First-principles data

Tantalum on the molybdenum site in MoC (molybdenum monocarbide) (P-6m2, hexagonal) was studied in r2SCAN (remark: not checked against measurements), where its Ta impurity formation energy, referenced to bulk Ta and bulk Mo equals -0.27 eV.
Within r2SCAN, a single interstitial Ir atom in a-Si2N2O (charge +3, Fermi level at mid-gap, mean over cells' lowest sites) (remark: not checked against measurements; a learned potential made the glass; the guest binds to a flaw of the glass in some cells) is found to have an E_sol (ref. bulk Ir) of 8.79 eV and a solution energy relative to a free Ir atom of 1.69 eV.
a single interstitial Ge atom in a-Ru70Ta30 (relaxed from the largest voids, mean over sites) was studied in r2SCAN (remark: not checked against measurements; a learned potential made the glass), where its E_sol (ref. bulk Ge) equals -0.48 eV.
Osmium on the aluminum site in TiAlN2 (I41/amd, tetragonal) (an ordered alloy) was studied in optB86b-vdW on r²SCAN geometries (remark: not checked against measurements), where its Os impurity formation energy, referenced to bulk Os and bulk Al equals 3.88 eV.
Antimony on the aluminum site in RhAl (rhodium aluminide) (Pm-3m, cubic) (rich limits set by the pure elements or spontaneous vacancies, ignoring other compounds) was studied in PBEsol on r²SCAN geometries (remark: not checked against measurements), where its defect formation energy of dissolved Sb, Rh-rich chemical potentials, bulk Sb reference equals 0.91 eV and its defect formation energy of dissolved Sb, Al-rich chemical potentials, bulk Sb reference equals 2.84 eV.
Within r2SCAN, osmium on the titanium site in TiAl3 (titanium trialuminide) (I4/mmm, tetragonal) (remark: not checked against measurements) is found to have an Os impurity formation energy, referenced to bulk Os and bulk Ti of 0.52 eV.
Within r²SCAN+rVV10 on r²SCAN geometries, an extra Sn atom in amorphous Zr2Al2O7 (charge 0, mean over cells' lowest sites) (remark: not checked against measurements; a learned potential made the glass; charge or spin leaves the guest in some cells) is found to have an E_sol (ref. bulk Sn) of 2.83 eV and a solution energy relative to a free Sn atom of -0.56 eV.
Within PBEsol on r²SCAN geometries, an interstitial rhodium atom in Mo2C (dimolybdenum carbide) (Pbcn, orthorhombic) (remark: not checked against measurements) is found to have a dissolution energy of Rh, referenced to bulk Rh of 4.99 eV.
Within r2SCAN, La on Pt's site in PtAl2 (Fm-3m) (remark: not checked against measurements) is found to have a La impurity formation energy, referenced to bulk La and bulk Pt of 3.71 eV.
Within optB86b-vdW on r²SCAN geometries, Re on Ru's site in RuSi (Pm-3m) (rich limits set by the pure elements or spontaneous vacancies, ignoring other compounds) (remark: not checked against measurements) is found to have a defect formation energy of dissolved Re, Ru-rich chemical potentials, bulk Re reference of 0.10 eV and a defect formation energy of dissolved Re, Si-rich chemical potentials, bulk Re reference of -0.50 eV.
a single interstitial La atom in a-Al3O3N (charge +2, Fermi level at mid-gap, mean over cells' lowest sites) was studied in DD-PBE0 on r²SCAN geometries (remark: not checked against measurements; a learned potential made the glass; charge or spin leaves the guest in some cells; an electronic state is unsure), where its solution energy relative to a free La atom equals -5.45 eV.
Antimony on the titanium site in TiSi2 (titanium disilicide) (Cmcm, orthorhombic) was studied in RPBE on r²SCAN geometries (remark: not checked against measurements), where its Sb impurity formation energy, referenced to bulk Sb and bulk Ti equals 5.94 eV.
Within r²SCAN+rVV10 on r²SCAN geometries, a single interstitial Ir atom in a-MgSiO3 (charge +1, Fermi level at mid-gap, mean over cells' lowest sites) (remark: not checked against measurements; a learned potential made the glass; the glass settled further in some cells) is found to have an E_sol (ref. bulk Ir) of 4.12 eV and a solution energy relative to a free Ir atom of -3.45 eV.
An interstitial sulfur atom in Ni2Si (dinickel silicide) (Pnma, orthorhombic) (most stable site, S taken from H2S with release of H2) was studied in PBEsol on rescaled r²SCAN geometries (remark: not checked against measurements; the small cell strains the interstitial, raising its energy), where its solution energy without ZPE correction equals 4.35 eV and its heat of solution with the ZPE correction calculated in r2SCAN equals 4.28 eV.
Within optB86b-vdW on r²SCAN geometries, platinum on the aluminum site in Ti2AlN (P63/mmc, hexagonal) (remark: not checked against measurements) is found to have a Pt impurity formation energy, referenced to bulk Pt and bulk Al of -0.69 eV.
An interstitial argon atom in RhSi (rhodium silicide) (Pnma, orthorhombic) (most stable site, Ar taken from Ar gas) was studied in PBEsol on rescaled r²SCAN geometries (remark: not checked against measurements; the small cell strains the interstitial, raising its energy), where its solution energy without ZPE correction equals 9.03 eV and its heat of solution with the ZPE correction calculated in r2SCAN equals 9.08 eV.
An interstitial rhenium atom in NiSi2 (nickel disilicide) (Fm-3m, cubic) was studied in r2SCAN (remark: not checked against measurements), where its dissolution energy of Re, referenced to bulk Re equals 1.13 eV.
Within r2SCAN, zinc on the titanium site in Ti2N (dititanium nitride) (P42/mnm, tetragonal) (remark: not checked against measurements) is found to have a Zn impurity formation energy, referenced to bulk Zn and bulk Ti of 3.21 eV.
Within PBEsol on r²SCAN geometries, interstitial Pt in Pd2Si (P-62m) (remark: not checked against measurements; it pushes an atom of Pd off its site) is found to have a dissolution energy of Pt, referenced to bulk Pt of 0.46 eV.
Within HSE06 on r²SCAN geometries, a single interstitial Co atom in a-Al3O3N (charge -1, Fermi level at mid-gap, mean over cells' lowest sites) (remark: not checked against measurements; a learned potential made the glass) is found to have a solution energy relative to a free Co atom of 0.83 eV.
a single interstitial Co atom in a-TeO2 (charge -1, Fermi level at mid-gap, mean over cells' lowest sites) was studied in DD-PBE0 on r²SCAN geometries (remark: not checked against measurements; a learned potential made the glass; charge or spin leaves the guest in some cells; an electronic state is unsure), where its solution energy relative to a free Co atom equals -3.03 eV.
Within optB86b-vdW on r²SCAN geometries, osmium on the copper site in CuAl2 (copper dialuminide) (I4/mcm, tetragonal) (remark: not checked against measurements) is found to have an Os impurity formation energy, referenced to bulk Os and bulk Cu of -0.38 eV.
Iron on the tantalum site in TaC (tantalum monocarbide) (Fm-3m, cubic) was studied in optB86b-vdW on r²SCAN geometries (remark: not checked against measurements), where its Fe impurity formation energy, referenced to bulk Fe and bulk Ta equals 3.00 eV.
Rhenium on the aluminum site in Ti2AlC (P63/mmc, hexagonal) was studied in r2SCAN (remark: not checked against measurements), where its Re impurity formation energy, referenced to bulk Re and bulk Al equals 2.01 eV.